Simulation summary

monoclinic (P21/c) Hf0.25Zr0.75O2 with Y on 12.5% of the cation sites and compensating vacancies on 3.12% of the O sites, stress-free, one quasi-random Zr21Hf7Y4O62 cell | DFT-LDA (remark: not checked against measurements) | orientationally averaged ε∞ 5.03
tetragonal (P42/nmc) ZrO2 with Y on 12.5% of the cation sites and compensating vacancies on 3.12% of the O sites, clamped to the polar phase's (111) plane at 0% biaxial strain, in its own lowest orientation, one quasi-random Zr28Y4O62 cell | r²SCAN (remark: not checked against measurements; the tetragonal cell is distorted, and is tetragonal only on average) | orientationally averaged ε∞ 4.90
tetragonal (P42/nmc) ZrO2 with Si on 6.25% of the cation sites, clamped to the polar phase's (001) plane at 0% biaxial strain, in its own lowest orientation, one quasi-random Zr30Si2O64 cell | GGA-PBEsol (remark: not checked against measurements; the tetragonal cell is distorted, and is tetragonal only on average) | orientationally averaged ε∞ 5.36
Sn-substituted HfO₂ (monoclinic, P21/c) with a Sn cation fraction of 25%, stress-free, one quasi-random Hf24Sn8O64 cell | r²SCAN+rVV10 (remark: not checked against measurements) | orientationally averaged ε∞ 4.50
ZrO₂, tetragonal, S.G. P42/nmc, cation sites 3.12% In and 3.12% Nb, stress-free, one quasi-random Zr30InNbO64 cell | r²SCAN+rVV10 (remark: not checked against measurements) | orientationally averaged ε∞ 5.12
Pca2₁ Hf₀.₅Zr₀.₅O₂ with 12.5% Bi on cation sites, compensated by vacancies on 3.12% of O sites, stress-free, one quasi-random Hf14Zr14Bi4O62 cell | r²SCAN+rVV10 (remark: not checked against measurements) | orientationally averaged ε∞ 5.07
polar Pca2₁ phase of ZrO₂ with 6.25 cat.% Al and compensating vacancies on 1.56% of O sites, the Al filling adjacent cation planes perpendicular to b in turn, stress-free, Zr30Al2O63 cell | r²SCAN (remark: not checked against measurements) | orientationally averaged ε∞ 4.88
Pca2₁ ZrO₂ with 12.5% Er on cation sites, compensated by vacancies on 3.12% of O sites, stress-free, one quasi-random Zr28Er4O62 cell | HSE (remark: not checked against measurements; a more distorted form of the stress-free polar phase is lower) | orientationally averaged ε∞ 4.51